Simulation summary

We ran TASK on O on As's site near the interface of Al2O3 on As-terminated In0.5Ga0.5As(001) (7.3 Å into the In0.5Ga0.5As from interface 1, the upper As-terminated (001) face of In0.5Ga0.5As against Al2O3, at a site bonded to 2 Ga + 2 In) (remark: one site in one model; shallow levels aren't counted) and found that its equilibrium trap charge state with the Fermi level at E_v of In0.5Ga0.5As is 1 e and its thermodynamically stable charge state at E_F = E_CBM in In0.5Ga0.5As is -1 e.
We ran HSE06 on r²SCAN geometries on an O atom (bonded to 2 In and 1 Ga; 3.46 Å from the defect) at an O vacancy with one H 2.7 Å away (charge -1; as H on metal; the missing O was bonded to 1 In and 2 Ga; the metals nearest to the vacant site are Ga at 0.8 Å, In at 2.3 Å, Ga at 2.8 Å, Ga at 3.2 Å and Ga at 3.5 Å) in amorphous In-Ga oxide (In:Ga = 1:2) (remark: such values missed their lab check; a learned potential made the glass; metals trap two of the electrons, and in HSE06 such forms are almost never as stable as charge +1) and found that its C_Q(¹⁷O) is 4.36 MHz.
When an O atom (bonded to 1 In, 1 Ga and 1 Zn; 3.85 Å from the defect) at interstitial H (charge +1; as a hydroxyl; nearest metals In at 2.6 Å, Zn at 2.7 Å, In at 2.8 Å, Zn at 2.9 Å and In at 3.0 Å) in amorphous multicomponent oxide with In, Ga and Zn cations in a mole ratio of 1:2:1 is calculated with r²SCAN (remark: not checked against measurements; a learned potential made the glass; without the cell's charged background, about 0.2 eV higher per unit of positive charge; with the core hole its sign may differ), the O 1s binding energy shift without final-state effects, relative to the O average in the defect-free film is -0.04 eV and the initial-state O 1s core-level binding energy shift relative to the same atom in the defect-free structure is 0.12 eV.
We ran r²SCAN on an O atom (bonded to 3 In; 3.47 Å from the defect) at interstitial H (charge +1; as a hydroxyl; nearest metals Zn at 2.5 Å, Zn at 2.6 Å, In at 2.8 Å, In at 2.8 Å and In at 3.2 Å) in amorphous multicomponent oxide with In, Ga and Zn cations in a mole ratio of 2:1:2 (remark: such values missed their lab check; a learned potential made the glass; includes a lasting rearrangement of the glass) and found that its C_Q(¹⁷O) is 4.48 MHz and its asymmetry parameter of the nuclear quadrupole interaction is 0.70.
We ran r²SCAN-D4//rev-vdW-DF2 on solid Mo(C11H19N2)2(NtBu)Cl2 (C11H19N2 has SMILES CC(C)(C)c1cc(C(C)(C)C)[n-]n1) (molecular solid with P21/c symmetry, 4-formula-unit primitive cell, idealized ordered version of a disordered crystal) (remark: the same calculation in rev-vdW-DF2 missed its lab check on differences between like compounds) and found that its static energy of sublimation ΔE_sub, phonons and molecular vibrations excluded is 147.9 kJ/mol, its sublimation enthalpy at 298 K from the static energy with a −2RT correction is 143.0 kJ/mol and its DFT-D4 dispersion term in the electronic sublimation energy is 101.6 kJ/mol.
When the reaction Rh(MeCp)(chd)* → Rh(cyclo[CH2CHCHCHCHCH])(MeCp)* + H* on Rh(100) (chd: 1,3-cyclohexadiene) is calculated with optB88-vdW//rev-vdW-DF2 (remark: this method puts whole depositions too far uphill; an adsorbed state has a lower form, perhaps behind a barrier; a bond is so stretched that an adsorbate may be little more than its pieces), the energy change of the surface reaction, each species adsorbed on its own is -2.95 eV.
We ran HSE on the (Te_Si + O_i) complex in diamond cubic Si (space group Fd-3m, cubic) (charge +1, spin 1/2, about Cs symmetry, nucleus: Si with 4 Si at 2.35 to 2.36 Å, 5.75 Å from the atom with the most spin, mean of 2 alike, the lower in isotropic coupling's size of 2 such) (remark: probably depends on the cell's size; the isotropic part lacks core polarization) and found that its ²⁹Si a_iso is -19.1 MHz and its b(²⁹Si) (A∥ = a + 2b) is -0.55 MHz.
When the etch step (*O)3SiF + Cl2(g) → (*O)2SiClF + *OCl (Cl2 breaking the Si-O back bond) on a-SiO2 (4.1 OH/nm²) (fourfold-coordinated Si, initially 1.59 Å from F and 1.60/1.63/1.63 Å from its O neighbors, 1.63 Å bond dissociates, 1.45 nm² simulation cell) is calculated with r²SCAN+rVV10 (remark: its electronic state is in doubt; one patch of a glass that a learned potential made; one site of one small amorphous model; the reference surface relaxed to a lower form; the surface is metastable, as it has a lower form), the zero-point energy correction to the barrier relative to the adsorbed reactant is -0.05 eV and the ZPE correction to the transition-state energy relative to the separated reactants is -0.04 eV.
We ran HSE06+D3(BJ) on S-on-O substitution near the interface between an amorphous Al2O3 overlayer and a MoS2 monolayer (a-Al2O3 side, 3.6 Å from interface 1, site with 3 Al nearest neighbors) (remark: one site in one model; a metastable level; includes a wider rearrangement of the stack; not converged with the cell's size; this method missed its lab check) and found that its defect level (+2/+1) above the valence band edge of monolayer MoS2 is 1.10 eV, its (+2/+1) transition level below the conduction band minimum of monolayer MoS2 is 1.02 eV, its thermodynamic transition level ε(+2/+1) relative to the valence band maximum of amorphous Al2O3 is 1.80 eV and its (+2/+1) charge transition level below the CBM of amorphous Al2O3 is 3.64 eV.
We ran PBEsol + Landauer transport on S impurity at the hcp Ru (10-13)[1-210] symmetric tilt GB (on Ru sites, solute coverage 4.5 atoms/nm²) (remark: the same calculation in r2SCAN missed its lab check on pure metals' clean boundaries; may not be converged) and found that its impurity-induced excess boundary resistance (resistance × area) is 0.277 fΩ m², its specific resistance is 0.598 fΩ m², its mean electron reflectivity is 51.1 % and its ballistic Landauer conductance per unit area is 0.8548 ×10¹⁵ S/m².
When an F atom (bonded to Ga) of intact adsorbed GaF3 on bare Cu(111) (coverage 1.14 per nm²) is calculated with r²SCAN ΔSCF on r²SCAN+rVV10 geometries (remark: not checked against measurements), the BE(F 1s) + Φ(adsorbate-free surface) − BE(F 1s, F bonded to Ga in GaF3 gas) is -4.77 eV, the F 1s BE shift, initial-state part (adsorbate-free surface WF added, reference: F bonded to Ga in gas-phase GaF3) is -2.19 eV and the electronic relaxation part of the work-function-corrected fluorine 1s XPS shift vs. F attached to Ga in GaF3 vapour (Φ of the adsorbate-free surface added) is -2.58 eV.
When an interstitial H defect in the near-interface region of an amorphous SiO2/monolayer MoS2 stack (7.7 Å from interface 2 in a-SiO2, bonded to 1 O for q = +1 and to 1 Si for q = -1) is calculated with HISS (remark: one site in one model; shallow levels aren't counted), the lowest-energy charge state throughout the monolayer MoS2 gap is 1 e.
When gaseous Ru(vtms)(CO)3 (name: tricarbonyl(vinyltrimethylsilane)ruthenium) is calculated with ωB97M-V//ωB97X-D3(BJ), the C 2p character of the vertically ionized orbital is 42 %, the Ru 4d character of the vertically ionized orbital is 38 %, the C 2s character of the vertically ionized orbital is 8 %, the O 2p character of the vertically ionized orbital is 5 %, the contribution from outside the free atoms' occupied shells to the orbital emptied by vertical ionisation is 4 % and the r_rms of the orbital vacated on vertical ionisation is 2.0 Å.
We ran ωB97M-V/C-PCM//B3LYP-D4 on the aqueous cleavage of the Si-Ge bond of Si(GeH3)(OH)2-GeH3 (a cluster model of SiGe) by HF (no further explicit waters, etchant at 1 mol/L, an alternative to the lowest path found, dissociative path) (remark: this method missed its lab check; ωB97M-V's barriers for Ge and SiGe are far above those from measured etch rates) and found that its Gibbs free energy of activation ΔG‡ at 25 °C for the greatest climb from the reactants or any previously reached minimum is 181.1 kJ/mol.
We ran ωB97M(2) with measured sublimation enthalpies and rev-vdW-DF2's formation energy of the solid on the reaction Ni(dmap)2(g) + 3 SiH2Cl2(g) → NiSi(s) + Hdmap(g) + CH3N(CH3)CH2C(CH3)O(g) + 2 SiHCl3(g) + 2 H2(g) (Hdmap: 1-dimethylamino-2-propanol, dmap: 1-dimethylamino-2-propoxide) (remark: the same calculation in ωB97M-V missed its lab check) and found that its enthalpy change of the reaction at 298 K is -0.40 eV.
When an otherwise bare anatase TiO2(001) slab carrying 10.9 adsorbed HBr per nm² (cell area 1.28 nm²) is calculated with r²SCAN+rVV10 (remark: a lower structure may exist; a rebuilt layer, which a real surface needn't reach; the starting surface has a lower form), the pre-modification mean Bader charge of surface Ti that becomes bonded to 1 added Br is 2.29 e, the final-state mean Bader charge of surface titanium bonded to 1 added Br is 2.29 e, the initial mean bond distance to back-bonded O neighbours, intact bonds, for surface Ti that takes up 1 added Br is 1.954 Å and the mean Ti–O back-bond length after modification, intact back bonds of surface Ti bonded to 1 added Br is 1.925 Å.
We ran HSE on Sc on Hf's site next to a vacancy of O in HfO2 (space group Pca21) (in its lowest form at each charge) (remark: the supercell may bias an open shell's anisotropy; not checked against measurements) and found that its (+1/0) charge transition level above the VBM at -1.5% hydrostatic volume change is 4.068 eV, its (+1/0) charge transition level above the VBM at +1.5% hydrostatic volume change is 4.111 eV, its (+1/0) charge transition level above the VBM at -2% biaxial strain in the (001) plane is 4.066 eV, its (+1/0) charge transition level above the VBM at +2% biaxial strain in the (001) plane is 4.104 eV, its defect level E(+1/0) − E_v, uniaxially stressed along [100] to -1% strain is 4.074 eV and its defect level E(+1/0) − E_v, uniaxially stressed along [100] to +1% strain is 4.104 eV.
When In on Si's site in RhSi (space group Pnma) (rich limits set by the pure elements or spontaneous vacancies, ignoring other compounds) is calculated with optB86b-vdW on r²SCAN geometries (remark: not checked against measurements), the solution energy of In under Rh-rich conditions, relative to bulk In is 0.29 eV and the solution energy of In under Si-rich conditions, relative to bulk In is 1.86 eV.
When a 2-atom In cluster on bare β-Si3N4(0001) (lowest form found, unreacted with the surface) is calculated with r²SCAN+rVV10 (remark: this method missed its lab check; the surface is metastable, as it has a lower form), the E_b/n relative to isolated adatoms (positive = attractive) is 0.33 eV, the energy required to detach a single atom from the cluster onto the bare surface as an isolated adatom is 0.66 eV and the energy released per atom on forming the adsorbed cluster from free gas-phase atoms (positive if exothermic) is 3.43 eV.
When Ga_C in beta-SiC (q = +1, S = 2/2, without phonon–carrier scattering, n_def = 1×10²⁰ cm⁻³) is calculated with PBEsol (partly with r²SCAN force constants) + T-matrix and Boltzmann transport (remark: the same calculation in r2SCAN missed its lab check on dopants that give free carriers; the defect's scattering is probably a little low; leaves out scattering by the defect's spin or reorientation; rough, as its electronic state depends on the k-points; sensitive to a small gap between the defect's levels), the mean phonon-defect scattering rate τ⁻¹ at a frequency of 2 THz is 1.8 ns⁻¹, the mean phonon-defect scattering rate τ⁻¹ at a frequency of 3 THz is 27 ns⁻¹, the mean phonon-defect scattering rate τ⁻¹ at a frequency of 4 THz is 450 ns⁻¹, the mean phonon-defect scattering rate τ⁻¹ at a frequency of 6 THz is 250 ns⁻¹, the mean phonon-defect scattering rate τ⁻¹ at a frequency of 8 THz is 180 ns⁻¹ and the mean phonon-defect scattering rate τ⁻¹ at a frequency of 12 THz is 160 ns⁻¹.
When an N atom (bonded to 2 C and Zr, and to Al of the surface; one of 2 alike) of intact adsorbed Zr(NMe2)4 on bare Al(111) (coverage 0.91 per nm²) is calculated with r²SCAN+rVV10, the bond distance R(N–C) is 1.47 Å, the bond distance R(N–Zr) is 2.39 Å, the N–Al bond length to the surface is 1.97 Å and the height above the topmost non-hydrogen atom of the adsorbate-free surface is 2.6 Å.
When the ligand transfer F* + Hacac → acac* + HF, which hands acac to a top Al atom (originally bonded to 5 F) on α-AlF3(11-20) (cell area 1.39 nm²) is calculated with RPBE//r²SCAN+rVV10 (remark: r2SCAN+rVV10 missed its lab check on barriers; a lower path may exist; the product has a lower form; the saddle may be that of another motion), the E_a,overall (largest rise from any state to a later one, incl. desorption) is 0.93 eV.
We ran LAK on r²SCAN geometries on an O atom (bonded to 3 In; 2.93 Å from the defect) at an O vacancy with one H 2.1 Å away (charge -1; as H on metal; the missing O was bonded to 3 In and 1 Zn; the metals nearest to the vacant site are In at 1.6 Å, In at 1.8 Å, Zn at 2.4 Å, In at 2.8 Å and In at 3.5 Å) in amorphous multicomponent oxide with In, Ga and Zn cations in a mole ratio of 10:1:1 (remark: such values missed their lab check; a learned potential made the glass; it may ionize in a larger cell; metals trap two of the electrons, and in HSE06 such forms are almost never as stable as charge +1; the sign means little, as η is near 1) and found that its C_Q(¹⁷O) is 2.85 MHz.
We ran r²SCAN on Cd_Ga in zinc-blende GaAs (space group F-43m, cubic) (in the q = -1 charge state) (remark: such values missed their lab check; one k-point can split like atoms by about 0.3 eV) and found that its average change in arsenic 3d binding energy from its perfect-crystal value for 4 atoms 2.6 Å from the defect center (initial-state approximation) is -0.62 eV.
When an O atom (bonded to 1 Si at 1.58 Å and 1 In at 2.05 Å with an angle of 130°; 2.7 Å from the defect's centre; 1.7 Å into the amorphous SiO2 from the interface) at an O vacancy with added 2 F (charge 0; at the interface) in a stack of a-SiO2 on a-InGaZnO4 (model 2) is calculated with HSE06 ΔSCF (remark: atoms' shifts narrowly missed their lab check; one small model of the interface), the O 1s core-level shift relative to the same atom in the defect-free structure is -0.18 eV.
We ran LAK on r²SCAN geometries on an In atom (bonded to 6 O; 2.77 Å from the defect) at interstitial H (charge -1; as a hydroxyl; nearest metals Ga at 2.3 Å, Ga at 2.4 Å, In at 2.7 Å, In at 2.8 Å and In at 3.0 Å) in amorphous multicomponent oxide with In, Ga and Zn cations in a mole ratio of 2:3:1 (remark: such values missed their lab check, which had only other elements; a learned potential made the glass; metals trap two of the electrons, and in HSE06 such forms are almost never as stable as charge +1; includes a lasting rearrangement of the glass) and found that its ¹¹⁵In NQCC (C_Q) is -193 MHz.
We ran HSE on the (C_N + C_N) complex in hexagonal BN (at the measured lattice, charge +1, spin 1/2, about C2v symmetry, nucleus: B with 3 N at 1.43 to 1.46 Å, 2.92 Å from the atom with the most spin, mean of 2 alike) (remark: in a test radical the isotropic part was over 25% off the all-electron value) and found that its principal ¹¹B hyperfine coupling constant of smallest magnitude is -2.44 MHz, its boron-11 HFC principal value (second largest in magnitude) is -2.81 MHz, its boron-11 HFC principal value (largest in magnitude) is -4.57 MHz and its core contribution to A_iso(¹¹B) is -0.63 MHz.
We ran HSE06 on r²SCAN geometries on an In atom (bonded to 6 O at 2.08 to 2.42 Å) in indium zinc oxide (amorphous, 1 In per 2 Zn) (pristine structure from quench run 4) (remark: such values missed their lab check, which had only other elements; a learned potential made the glass) and found that its ¹¹⁵In NQCC (C_Q) is -146 MHz.
We ran RPBE//rev-vdW-DF2 on the reaction Ti(N(CH3)2)3(Cp)* → Ti(N(CH3)2)3* + (Cp)* on Si-terminated C54-TiSi2(111) precovered with 2.8 (Cp) per nm² (1.82 nm² cell) (remark: it binds differently on the clean surface) and found that its change in transition-state energy from the clean surface, with both energies relative to the gas is 2.78 eV.
We ran HSE on Si on Al's site in theta-Al2O3 (space group C2/m) (on the Al site with 4 O neighbours at a mean 1.77 Å, net spin 1 μB at charge 0 and 0 μB at charge -1) (remark: one charge is never the lowest (negative U)) and found that its acceptor ionization energy (0/-) is 6.12 eV and its E_c − ε(0/-) is 0.46 eV.
We ran GGA-PBEsol on titanium at the coincidence-lattice interface between Ru(0001) and the N-terminated (0001) face of WC-type TaN (A = 1.01 nm² per solute, coincidence lattice of 16:13 surface meshes, azimuthal rotation 13.9°, TaN strained by 2.2% and 2.2%) (remark: the same calculation in r2SCAN missed its lab check; an idealized interface, with no sites tried inside the TaN; the fracture surfaces are metastable) and found that its Rice-Wang change in work of separation per solute atom, solute on the TaN fracture surface (negative if embrittling) is -0.64 eV.
We ran GGA-PBEsol on BaTiO3 (perovskite, 8 f.u. cell, 4 Nd in place of Ba, 4 Al in place of Ti) (single special quasirandom structure, zero stress, SG Cc, pseudocubic a ≤ b ≤ c, monodomain, 0 K, clamped) (remark: the same calculation in r2SCAN+rVV10 missed its lab check) and found that its smallest eigenvalue of the static dielectric tensor is 52.1, its intermediate principal component of the diagonalized static dielectric tensor is 58.7 and its static relative permittivity ε_r (maximum principal value) is 76.1.